r2SCANh run on BeSiN2 (Pm) finished: magnetization M = 0.00 μ_B/atom
r2SCAN run on monoclinic cadmium pyrosulfate (CdS2O7) (No. 5) finished: calculated smallest direct gap = 5.00 eV
r2SCAN+rVV10 run on LiBiBr6 (R-3) finished: volume = 28.9 Å3/atom
r2SCAN run on β-MgAgSb (P4/nmm) finished: heat of formation = -0.24 eV/atom
r2SCAN run on hexagonal Gd1 Pb1 Y1 (No. 194) finished: maximum on-site magnetic moment = 7.80 μ_B, magnetic polarization J = 1.21 T, abs((N_↑ − N_↓)/(N_↑ + N_↓)) at EF = 71 %, energetic preference for ferromagnetism over the lowest-lying alternative ordering = 81 meV per magnetic atom
r2SCAN+D4 run on triclinic F6 O4 S3 (No. 1) finished: calculated band gap Eg = 4.51 eV
r2SCAN+rVV10 run on MnGa2 (C2/m) finished: calculated band gap Eg = 0.00 eV
PBE run on WCoSi (Cmcm) finished: volumetric mass density = 12.24 g/cm3, energy relative to competing phases = -12 meV per atom, E_coh per atom = 6.41 eV/atom, DOS at EF = 0.66 per eV per atom
r2SCAN+rVV10 run on orthorhombic Lu1 Mn1 Rb1 Te3 (No. 63) finished: volumetric mass density = 5.80 g/cm3, energy relative to competing phases = -17 meV per atom, E_coh per atom = 3.98 eV/atom
r2SCAN run on rhombohedral B5 Ti2 (No. 166) finished: heat of formation = -0.55 eV/atom
r2SCAN+D4 run on monoclinic Ag5 Bi1 Se4 (No. 10) finished: magnetization M = 0.00 μ_B/atom
r2SCAN run on KCr5Te4Se4 (C2/m) finished: volumetric mass density = 5.35 g/cm3, energy relative to competing phases = 35 meV per atom, E_coh per atom = 3.40 eV/atom, DOS at EF = 0.21 per eV per atom